Relaxed structures from a DFT study of interstitial Ti at the 30° Shockley partial in Ge (Fd-3m)

They can include metastable forms and reference structures, such as a clean host or a free molecule. Learned potentials proposed many of the starting structures, and made any amorphous part.

The defect in the perfect supercell (Ge576Ti, charge +2, net moment 2 μB), relaxed in r2SCAN:
577
Lattice="20.8635 -19.6703 0 20.8635 19.6703 0 0 0 16.0607" pbc="T T T"
Ge 20.862 -17.21 0
Ge 23.181 -16.392 0
Ge 16.227 -13.928 0
Ge 23.176 -13.934 0
Ge 18.545 -13.111 0
Ge 25.494 -13.116 0.002
Ge 11.591 -10.652 0
Ge 18.543 -10.653 0
Ge 25.481 -10.658 0.003
Ge 13.909 -9.834 0
Ge 20.86 -9.833 0
Ge 27.795 -9.825 0.025
Ge 13.909 -7.376 0
Ge 20.859 -7.376 0
Ge 27.804 -7.369 -0.001
Ge 9.274 -6.558 0
Ge 16.226 -6.558 0
Ge 23.176 -6.554 0.001
Ge 30.125 -6.549 0.019
Ge 9.273 -4.1 0
Ge 16.227 -4.1 0
Ge 23.177 -4.096 0
Ge 30.124 -4.087 -0.001
Ge 37.098 -4.087 0.01
Ge 4.639 -3.279 0
Ge 11.591 -3.283 0
Ge 18.544 -3.28 0
Ge 25.493 -3.273 0.001
Ge 32.432 -3.248 0.035
Ge 4.635 -0.821 0
Ge 11.591 -0.825 0
Ge 18.546 -0.822 0
Ge 25.497 -0.816 0
Ge 32.451 -0.789 0.006
Ge 39.411 -0.814 0.001
Ge 0.004 0.002 0
Ge 6.954 -0.006 0
Ge 13.909 -0.009 0
Ge 20.863 -0.001 0
Ge 27.814 0.006 0.001
Ge 34.775 0.011 0.004
Ge 13.912 2.448 0.002
Ge 6.949 2.452 0.001
Ge 20.867 2.456 0
Ge 27.818 2.463 0
Ge 34.773 2.47 0.001
Ge 9.268 3.263 0.001
Ge 16.23 3.263 0.002
Ge 23.183 3.278 0
Ge 30.134 3.284 0.001
Ge 37.093 3.284 0.001
Ge 9.26 5.721 0.007
Ge 16.242 5.721 0.005
Ge 23.186 5.736 0
Ge 30.137 5.742 0
Ge 11.588 6.508 0.001
Ge 18.555 6.549 0
Ge 25.503 6.558 0
Ge 32.455 6.56 0
Ge 18.565 9.006 0.003
Ge 25.505 9.016 0
Ge 20.879 9.837 0
Ge 27.821 9.836 0
Ge 13.916 12.342 0.01
Ge 20.872 12.294 0.002
Ge 27.82 12.294 0
Ge 23.189 13.116 0
Ge 23.185 15.573 0
Ge 18.556 16.397 0.001
Ge 11.559 8.96 0.057
Ge 13.951 9.763 0.072
Ge 19.705 -16.389 2.008
Ge 19.702 -13.931 2.008
Ge 26.651 -13.938 2.009
Ge 15.068 -13.11 2.008
Ge 22.02 -13.113 2.008
Ge 15.067 -10.653 2.007
Ge 22.015 -10.655 2.008
Ge 28.963 -10.664 2.017
Ge 10.433 -9.834 2.007
Ge 17.385 -9.834 2.007
Ge 24.331 -9.833 2.012
Ge 31.273 -9.824 2.037
Ge 10.432 -7.376 2.007
Ge 17.385 -7.376 2.007
Ge 24.335 -7.375 2.007
Ge 31.286 -7.371 2.019
Ge 12.75 -6.558 2.007
Ge 19.702 -6.556 2.008
Ge 26.651 -6.549 2.012
Ge 33.599 -6.549 2.023
Ge 5.797 -4.098 2.008
Ge 12.75 -4.1 2.008
Ge 19.703 -4.098 2.007
Ge 26.652 -4.092 2.009
Ge 33.62 -4.086 2.015
Ge 8.115 -3.28 2.007
Ge 15.068 -3.282 2.007
Ge 22.019 -3.277 2.008
Ge 28.969 -3.272 2.013
Ge 35.936 -3.268 2.014
Ge 1.161 -0.817 2.008
Ge 8.113 -0.823 2.008
Ge 15.069 -0.825 2.008
Ge 22.022 -0.819 2.008
Ge 28.974 -0.813 2.007
Ge 35.935 -0.809 2.01
Ge 3.479 0 2.008
Ge 10.431 -0.007 2.008
Ge 17.387 -0.006 2.008
Ge 24.339 0.002 2.008
Ge 31.289 0.014 2.016
Ge 38.254 0.006 2.009
Ge 3.475 2.458 2.008
Ge 10.43 2.451 2.01
Ge 17.392 2.451 2.01
Ge 24.342 2.46 2.008
Ge 31.294 2.471 2.009
Ge 38.25 2.464 2.008
Ge 5.793 3.274 2.009
Ge 12.75 3.262 2.01
Ge 19.707 3.274 2.008
Ge 26.659 3.281 2.008
Ge 33.613 3.285 2.009
Ge 12.75 5.72 2.019
Ge 19.712 5.732 2.009
Ge 26.661 5.739 2.008
Ge 33.614 5.742 2.008
Ge 8.107 6.548 2.013
Ge 15.069 6.532 2.007
Ge 22.028 6.556 2.008
Ge 28.978 6.559 2.008
Ge 22.031 9.014 2.009
Ge 28.979 9.017 2.007
Ge 17.423 9.846 2.01
Ge 24.348 9.837 2.008
Ge 17.396 12.302 2.016
Ge 24.345 12.294 2.008
Ge 19.715 13.121 2.007
Ge 26.662 13.114 2.007
Ge 19.712 15.578 2.01
Ge 22.029 16.396 2.008
Ge 15.12 8.994 2.086
Ge 20.863 -17.21 4.015
Ge 23.181 -16.392 4.015
Ge 16.227 -13.93 4.015
Ge 23.177 -13.934 4.015
Ge 18.544 -13.112 4.015
Ge 25.494 -13.115 4.016
Ge 11.591 -10.653 4.015
Ge 18.542 -10.654 4.015
Ge 25.49 -10.657 4.016
Ge 13.909 -9.834 4.015
Ge 20.859 -9.834 4.016
Ge 27.806 -9.833 4.021
Ge 13.909 -7.377 4.015
Ge 20.86 -7.376 4.015
Ge 27.81 -7.375 4.017
Ge 9.274 -6.557 4.015
Ge 16.227 -6.558 4.015
Ge 23.177 -6.554 4.015
Ge 30.124 -6.549 4.024
Ge 9.273 -4.099 4.015
Ge 16.227 -4.1 4.015
Ge 23.178 -4.097 4.015
Ge 30.132 -4.091 4.017
Ge 37.097 -4.089 4.019
Ge 4.639 -3.278 4.015
Ge 11.591 -3.282 4.015
Ge 18.544 -3.28 4.016
Ge 25.494 -3.274 4.017
Ge 32.449 -3.27 4.019
Ge 4.636 -0.82 4.015
Ge 11.591 -0.824 4.015
Ge 18.547 -0.822 4.016
Ge 25.498 -0.816 4.015
Ge 32.455 -0.811 4.015
Ge 39.412 -0.814 4.016
Ge 0.003 0.003 4.015
Ge 6.954 -0.003 4.015
Ge 13.909 -0.008 4.016
Ge 20.863 -0.001 4.015
Ge 27.814 0.004 4.016
Ge 34.773 0.007 4.017
Ge 13.911 2.45 4.018
Ge 6.951 2.454 4.016
Ge 20.867 2.457 4.015
Ge 27.818 2.462 4.015
Ge 34.773 2.465 4.015
Ge 9.27 3.271 4.016
Ge 16.228 3.27 4.015
Ge 23.183 3.279 4.015
Ge 30.134 3.284 4.018
Ge 37.091 3.283 4.015
Ge 9.267 5.728 4.019
Ge 16.236 5.73 4.021
Ge 23.186 5.736 4.015
Ge 30.137 5.742 4.016
Ge 11.585 6.547 4.019
Ge 18.552 6.553 4.015
Ge 25.503 6.558 4.015
Ge 32.455 6.56 4.016
Ge 11.586 9.004 4.024
Ge 18.562 9.011 4.024
Ge 25.505 9.016 4.015
Ge 13.894 9.847 4.037
Ge 20.876 9.838 4.017
Ge 27.821 9.837 4.015
Ge 13.917 12.303 4.023
Ge 20.869 12.296 4.016
Ge 27.82 12.294 4.015
Ge 16.233 13.123 4.019
Ge 23.187 13.116 4.015
Ge 23.185 15.574 4.016
Ge 18.551 16.398 4.016
Ge 19.705 -16.389 6.022
Ge 19.702 -13.932 6.022
Ge 26.653 -13.937 6.022
Ge 15.068 -13.111 6.022
Ge 22.02 -13.113 6.022
Ge 15.067 -10.653 6.022
Ge 22.017 -10.655 6.022
Ge 28.968 -10.659 6.022
Ge 10.433 -9.834 6.022
Ge 17.384 -9.834 6.022
Ge 24.333 -9.834 6.022
Ge 31.283 -9.833 6.022
Ge 10.433 -7.376 6.022
Ge 17.385 -7.377 6.022
Ge 24.335 -7.376 6.022
Ge 31.293 -7.375 6.022
Ge 12.75 -6.558 6.022
Ge 19.703 -6.557 6.022
Ge 26.651 -6.552 6.022
Ge 33.606 -6.544 6.022
Ge 5.797 -4.098 6.022
Ge 12.75 -4.1 6.022
Ge 19.703 -4.099 6.022
Ge 26.654 -4.095 6.022
Ge 33.615 -4.087 6.022
Ge 8.115 -3.28 6.022
Ge 15.068 -3.283 6.022
Ge 22.02 -3.277 6.022
Ge 28.97 -3.271 6.022
Ge 35.933 -3.269 6.022
Ge 1.161 -0.817 6.022
Ge 8.113 -0.822 6.022
Ge 15.07 -0.825 6.022
Ge 22.022 -0.82 6.023
Ge 28.975 -0.814 6.022
Ge 35.934 -0.812 6.022
Ge 3.478 0 6.022
Ge 10.431 -0.006 6.022
Ge 17.386 -0.004 6.022
Ge 24.339 0.003 6.022
Ge 31.293 0.005 6.023
Ge 38.252 0.006 6.022
Ge 3.475 2.458 6.022
Ge 10.431 2.452 6.022
Ge 17.39 2.455 6.022
Ge 24.342 2.46 6.022
Ge 31.296 2.463 6.023
Ge 38.25 2.463 6.022
Ge 5.793 3.275 6.022
Ge 12.748 3.27 6.022
Ge 19.707 3.276 6.023
Ge 26.659 3.28 6.023
Ge 33.613 3.283 6.023
Ge 12.751 5.728 6.022
Ge 19.711 5.734 6.022
Ge 26.661 5.738 6.023
Ge 33.614 5.741 6.023
Ge 8.107 6.553 6.022
Ge 15.067 6.551 6.022
Ge 22.027 6.557 6.022
Ge 28.977 6.561 6.023
Ge 15.079 9.009 6.022
Ge 22.033 9.014 6.022
Ge 28.979 9.018 6.022
Ge 17.393 9.84 6.022
Ge 24.349 9.837 6.022
Ge 17.395 12.297 6.022
Ge 24.344 12.295 6.022
Ge 19.712 13.119 6.022
Ge 26.661 13.115 6.022
Ge 19.71 15.577 6.022
Ge 22.027 16.395 6.022
Ge 20.863 -17.209 8.03
Ge 23.181 -16.392 8.03
Ge 16.227 -13.93 8.03
Ge 23.177 -13.934 8.03
Ge 18.544 -13.112 8.03
Ge 25.494 -13.115 8.028
Ge 11.592 -10.653 8.03
Ge 18.542 -10.654 8.03
Ge 25.49 -10.657 8.028
Ge 13.909 -9.834 8.03
Ge 20.859 -9.834 8.029
Ge 27.806 -9.833 8.024
Ge 13.909 -7.376 8.03
Ge 20.861 -7.376 8.03
Ge 27.81 -7.375 8.028
Ge 9.274 -6.557 8.03
Ge 16.227 -6.558 8.03
Ge 23.177 -6.554 8.03
Ge 30.124 -6.549 8.021
Ge 9.273 -4.099 8.03
Ge 16.227 -4.1 8.03
Ge 23.178 -4.097 8.03
Ge 30.132 -4.091 8.028
Ge 37.097 -4.089 8.027
Ge 4.639 -3.278 8.03
Ge 11.591 -3.282 8.03
Ge 18.544 -3.28 8.03
Ge 25.494 -3.274 8.028
Ge 32.449 -3.27 8.026
Ge 4.636 -0.82 8.03
Ge 11.591 -0.824 8.03
Ge 18.547 -0.822 8.029
Ge 25.498 -0.816 8.03
Ge 32.455 -0.811 8.03
Ge 39.412 -0.814 8.029
Ge 0.003 0.003 8.03
Ge 6.954 -0.003 8.03
Ge 13.909 -0.008 8.029
Ge 20.863 -0.001 8.03
Ge 27.815 0.004 8.029
Ge 34.773 0.007 8.028
Ge 13.911 2.45 8.027
Ge 6.951 2.454 8.029
Ge 20.867 2.457 8.03
Ge 27.818 2.462 8.03
Ge 34.773 2.465 8.03
Ge 9.27 3.271 8.029
Ge 16.228 3.27 8.03
Ge 23.183 3.279 8.03
Ge 30.134 3.284 8.028
Ge 37.091 3.283 8.03
Ge 9.267 5.728 8.026
Ge 16.236 5.73 8.024
Ge 23.186 5.736 8.03
Ge 30.137 5.742 8.029
Ge 11.585 6.547 8.026
Ge 18.552 6.554 8.03
Ge 25.503 6.558 8.03
Ge 32.455 6.56 8.03
Ge 11.586 9.004 8.02
Ge 18.562 9.011 8.021
Ge 25.505 9.016 8.03
Ge 13.894 9.847 8.007
Ge 20.877 9.838 8.028
Ge 27.821 9.837 8.03
Ge 13.917 12.303 8.022
Ge 20.869 12.296 8.029
Ge 27.82 12.295 8.03
Ge 16.233 13.123 8.026
Ge 23.187 13.116 8.03
Ge 23.185 15.574 8.029
Ge 18.551 16.399 8.029
Ge 19.705 -16.389 10.037
Ge 19.702 -13.931 10.037
Ge 26.651 -13.938 10.036
Ge 15.068 -13.11 10.037
Ge 22.02 -13.113 10.037
Ge 15.067 -10.653 10.038
Ge 22.015 -10.655 10.037
Ge 28.963 -10.665 10.028
Ge 10.433 -9.834 10.038
Ge 17.385 -9.834 10.037
Ge 24.331 -9.833 10.033
Ge 31.273 -9.825 10.008
Ge 10.433 -7.376 10.037
Ge 17.385 -7.376 10.038
Ge 24.335 -7.375 10.038
Ge 31.286 -7.371 10.025
Ge 12.75 -6.558 10.037
Ge 19.702 -6.556 10.037
Ge 26.651 -6.549 10.032
Ge 33.599 -6.55 10.023
Ge 5.797 -4.098 10.037
Ge 12.75 -4.1 10.037
Ge 19.703 -4.098 10.037
Ge 26.652 -4.092 10.036
Ge 33.62 -4.086 10.03
Ge 8.115 -3.28 10.038
Ge 15.068 -3.282 10.037
Ge 22.02 -3.277 10.037
Ge 28.969 -3.272 10.032
Ge 35.936 -3.267 10.032
Ge 1.161 -0.817 10.037
Ge 8.113 -0.823 10.037
Ge 15.069 -0.824 10.037
Ge 22.022 -0.819 10.037
Ge 28.974 -0.813 10.038
Ge 35.935 -0.809 10.035
Ge 3.479 0 10.037
Ge 10.431 -0.007 10.037
Ge 17.387 -0.006 10.037
Ge 24.339 0.002 10.037
Ge 31.288 0.014 10.029
Ge 38.254 0.006 10.036
Ge 3.475 2.458 10.037
Ge 10.43 2.451 10.035
Ge 17.392 2.452 10.035
Ge 24.342 2.46 10.037
Ge 31.294 2.471 10.036
Ge 38.25 2.464 10.037
Ge 5.793 3.274 10.036
Ge 12.75 3.262 10.035
Ge 19.707 3.275 10.037
Ge 26.659 3.281 10.037
Ge 33.613 3.285 10.036
Ge 12.75 5.72 10.026
Ge 19.712 5.733 10.035
Ge 26.661 5.739 10.037
Ge 33.614 5.742 10.037
Ge 8.107 6.548 10.032
Ge 15.069 6.532 10.037
Ge 22.028 6.556 10.037
Ge 28.978 6.559 10.037
Ge 15.121 8.994 9.957
Ge 22.031 9.014 10.036
Ge 28.979 9.017 10.037
Ge 17.423 9.846 10.035
Ge 24.348 9.837 10.037
Ge 17.395 12.302 10.029
Ge 24.345 12.294 10.037
Ge 19.715 13.121 10.038
Ge 26.662 13.114 10.037
Ge 19.712 15.579 10.035
Ge 22.029 16.396 10.037
Ge 20.862 -17.21 12.045
Ge 23.181 -16.392 12.045
Ge 16.227 -13.928 12.045
Ge 23.176 -13.934 12.045
Ge 18.545 -13.111 12.045
Ge 25.494 -13.116 12.043
Ge 11.591 -10.653 12.045
Ge 18.543 -10.653 12.045
Ge 25.481 -10.658 12.042
Ge 13.909 -9.834 12.045
Ge 20.86 -9.833 12.045
Ge 27.795 -9.825 12.019
Ge 13.909 -7.376 12.045
Ge 20.86 -7.376 12.045
Ge 27.803 -7.369 12.045
Ge 9.274 -6.557 12.045
Ge 16.226 -6.558 12.045
Ge 23.176 -6.554 12.044
Ge 30.124 -6.55 12.026
Ge 9.273 -4.1 12.045
Ge 16.227 -4.1 12.045
Ge 23.177 -4.096 12.045
Ge 30.124 -4.087 12.046
Ge 37.098 -4.087 12.036
Ge 4.639 -3.279 12.045
Ge 11.591 -3.283 12.045
Ge 18.544 -3.28 12.045
Ge 25.493 -3.273 12.044
Ge 32.432 -3.248 12.01
Ge 4.635 -0.821 12.045
Ge 11.591 -0.825 12.045
Ge 18.546 -0.822 12.045
Ge 25.497 -0.816 12.045
Ge 32.451 -0.788 12.039
Ge 39.411 -0.814 12.044
Ge 0.004 0.002 12.045
Ge 6.954 -0.006 12.045
Ge 13.909 -0.009 12.045
Ge 20.863 -0.001 12.045
Ge 27.814 0.005 12.044
Ge 34.775 0.011 12.041
Ge 13.912 2.448 12.043
Ge 6.948 2.452 12.044
Ge 20.867 2.457 12.045
Ge 27.818 2.463 12.045
Ge 34.773 2.47 12.045
Ge 9.268 3.263 12.044
Ge 16.23 3.263 12.043
Ge 23.183 3.279 12.045
Ge 30.134 3.284 12.045
Ge 37.093 3.284 12.044
Ge 9.26 5.721 12.038
Ge 16.241 5.722 12.04
Ge 23.186 5.736 12.045
Ge 30.137 5.742 12.045
Ge 11.588 6.508 12.043
Ge 18.555 6.549 12.045
Ge 25.503 6.558 12.045
Ge 32.455 6.56 12.045
Ge 11.559 8.96 11.988
Ge 18.565 9.006 12.042
Ge 25.505 9.016 12.045
Ge 13.951 9.761 11.972
Ge 20.879 9.837 12.045
Ge 27.821 9.836 12.045
Ge 13.916 12.339 12.036
Ge 20.872 12.295 12.043
Ge 27.82 12.294 12.045
Ge 16.249 13.12 12.049
Ge 23.189 13.116 12.045
Ge 23.185 15.573 12.045
Ge 18.556 16.397 12.044
Ge 19.708 -16.387 14.053
Ge 19.703 -13.929 14.053
Ge 26.646 -13.939 14.053
Ge 15.068 -13.111 14.053
Ge 22.021 -13.112 14.053
Ge 15.067 -10.653 14.053
Ge 22.016 -10.654 14.053
Ge 28.881 -10.676 14.053
Ge 31.211 -9.905 14.054
Ge 10.433 -9.834 14.053
Ge 17.385 -9.834 14.053
Ge 24.333 -9.832 14.053
Ge 10.432 -7.376 14.053
Ge 17.385 -7.376 14.053
Ge 24.332 -7.374 14.053
Ge 31.28 -7.328 14.053
Ge 12.75 -6.558 14.053
Ge 19.702 -6.556 14.053
Ge 26.648 -6.549 14.053
Ge 33.609 -6.368 14.054
Ge 5.797 -4.099 14.053
Ge 12.75 -4.1 14.053
Ge 19.703 -4.098 14.053
Ge 26.65 -4.091 14.053
Ge 33.615 -3.924 14.052
Ge 8.115 -3.281 14.053
Ge 15.068 -3.282 14.053
Ge 22.019 -3.277 14.053
Ge 28.966 -3.268 14.053
Ge 35.975 -3.248 14.053
Ge 1.161 -0.817 14.053
Ge 8.112 -0.824 14.053
Ge 15.069 -0.825 14.053
Ge 22.022 -0.819 14.053
Ge 28.973 -0.81 14.053
Ge 35.94 -0.788 14.053
Ge 3.479 0 14.053
Ge 10.431 -0.009 14.053
Ge 17.387 -0.006 14.053
Ge 24.338 0.003 14.053
Ge 31.289 0.011 14.053
Ge 38.262 0.014 14.053
Ge 10.428 2.448 14.053
Ge 3.474 2.458 14.053
Ge 17.391 2.452 14.053
Ge 24.342 2.46 14.053
Ge 31.295 2.469 14.053
Ge 38.253 2.47 14.053
Ge 5.793 3.272 14.053
Ge 12.75 3.255 14.053
Ge 19.708 3.273 14.053
Ge 26.658 3.281 14.053
Ge 33.613 3.284 14.053
Ge 12.751 5.712 14.053
Ge 19.714 5.731 14.053
Ge 26.661 5.739 14.053
Ge 33.614 5.742 14.053
Ge 8.11 6.532 14.053
Ge 15.072 6.509 14.053
Ge 22.029 6.556 14.053
Ge 28.978 6.56 14.053
Ge 15.135 8.961 14.052
Ge 22.033 9.014 14.053
Ge 28.979 9.017 14.053
Ge 17.425 9.846 14.053
Ge 24.349 9.837 14.053
Ti 12.752 10.692 14.051
Ge 17.405 12.299 14.053
Ge 24.345 12.294 14.053
Ge 19.722 13.12 14.053
Ge 26.663 13.114 14.053
Ge 19.711 15.577 14.053
Ge 22.03 16.395 14.053
Ge 16.25 13.12 16.057
